Calculated properties

tetragonal Ni6PtFe in P4/mmm was studied in r2SCAN, where its DOS within ~0.2 eV of EF equals 0.991 states/eV per atom, its spin polarisation near the Fermi level equals -67.72 % and its largest local spin magnetic moment μ_spin equals 3.091 μB. rhombohedral Ni3CoSi4 in R3 (-1.5% isotropic strain within the (0001) plane) was studied in PBEsol, where its DOS within ~0.2 eV of EF equals 0.269 states/eV per atom, its elastic strain energy equals 5.547 meV per atom and its mean in-plane normal stress in the tension-positive convention equals -5.474 GPa. rhombohedral ZrCdH6 in R-3m was studied in PBEsol, where its DOS within ~0.2 eV of EF equals 0.163 states/eV per atom. rhombohedral NbSbBr in R3m was studied in optB88-vdW, where its DOS within ~0.2 eV of EF equals 0.771 states/eV per atom and its Fermi-surface average of vF equals 3.226 10⁵ m/s. Within PBE, tetragonal TiNb4N5 in I4/mmm (+1% equibiaxial strain in (100), other strain components zero) (remark: doubtful) is found to have a DOS within ~0.2 eV of EF of 0.471 states/eV per atom. Within PBE, monoclinic Ni3PtGe2Si2 in Pm (+3.6% isotropic strain within the (100) plane) is found to have a DOS within ~0.2 eV of EF of 0.377 states/eV per atom. CrMnPSb in P3m1 was studied in r2SCAN, where its DOS within ~0.2 eV of EF equals 0.434 states/eV per atom, its Fermi-surface average of vF equals 4.508 10⁵ m/s, its spin polarisation near the Fermi level equals -15.88 % and its largest local spin magnetic moment μ_spin equals 2.966 μB. monoclinic BiTiScLaO6 in Pm (at 6 GPa) was studied in PBE (remark: doubtful), where its DOS within ~0.2 eV of EF equals 0.043 states/eV per atom. tetragonal PtRuHfSi2 in I-4m2 was studied in rSCAN, where its DOS within ~0.2 eV of EF equals 0.331 states/eV per atom. Within optB88-vdW, AuAg7InSn in Pm (+1.6% uniaxial strain along [001], other dimensions held) is found to have a DOS within ~0.2 eV of EF of 0.309 states/eV per atom. Within r2SCAN, tetragonal Cd2Rh in P4/mmm (-0.8% isotropic strain within the (001) plane) is found to have a DOS within ~0.2 eV of EF of 0.312 states/eV per atom and a Fermi-surface average of vF of 8.270 10⁵ m/s. Within PBEsol, a two-dimensional (2D) nanosheet of TaSTe is found to have a DOS within ~0.2 eV of EF of 0.772 states/eV per atom. Within PBEsol, orthorhombic CrSiO4 in Cmmm is found to have a DOS within ~0.2 eV of EF of 0.287 states/eV per atom, a spin polarisation near the Fermi level of 100 % and a largest local spin magnetic moment μ_spin of 2.024 μB. Within LAK, orthorhombic NiPd3Co4 in Amm2 (-3% isotropic strain within the (001) plane) is found to have a DOS within ~0.2 eV of EF of 0.710 states/eV per atom, a spin polarisation near the Fermi level of -67.96 % and a largest local spin magnetic moment μ_spin of 2.063 μB. tetragonal La2Sb in I4/mmm (+1% isotropic strain within the (001) plane) was studied in PBE, where its DOS within ~0.2 eV of EF equals 1.391 states/eV per atom, its elastic strain energy equals 1.848 meV per atom and its mean in-plane normal stress in the tension-positive convention equals 0.864 GPa. Within r2SCAN+D3(BJ), hexagonal WTaAs2Cl2 in P-6m2 (at 6 GPa) is found to have a DOS within ~0.2 eV of EF of 0.463 states/eV per atom. Ag in C2/m (+2.4% biaxial strain in the (001) plane) was studied in PBE, where its DOS within ~0.2 eV of EF equals 0.277 states/eV per atom, its Fermi-surface average of vF equals 13.86 10⁵ m/s, its elastic strain energy equals 3.289 meV per atom and its mean in-plane normal stress in the tension-positive convention equals 1.173 GPa. Within LDA, Sn2NbSe3Te3 in P3m1 (on the lattice of Sn2VSe3Te3) is found to have a DOS within ~0.2 eV of EF of 0.579 states/eV per atom. monoclinic NiPtZr2Si4 in Pm (+2% equibiaxial strain in (001), other strain components zero) was studied in LDA, where its DOS within ~0.2 eV of EF equals 0.320 states/eV per atom. Ca2LaCP in P4mm (at 2 GPa) was studied in TPSS, where its DOS within ~0.2 eV of EF equals 0.095 states/eV per atom. hexagonal AgCo in P-6m2 was studied in PBE, where its DOS within ~0.2 eV of EF equals 1.008 states/eV per atom, its Fermi-surface average of vF equals 3.308 10⁵ m/s, its spin polarisation near the Fermi level equals -70.30 % and its largest local spin magnetic moment μ_spin equals 1.803 μB. Within r2SCAN, orthorhombic PbSi3C2Ge2 in Cmm2 is found to have a DOS within ~0.2 eV of EF of 0.259 states/eV per atom. tetragonal Fe2CaP2 in I4/mmm was studied in PBE+D2, where its DOS within ~0.2 eV of EF equals 0.407 states/eV per atom. Within r2SCAN, rhombohedral NbHfO4 in R-3m is found to have a DOS within ~0.2 eV of EF of 1.002 states/eV per atom.